HSE06 run on CaIr₂Al₃ (No. 123) finished: energy of formation = -0.79 eV per atom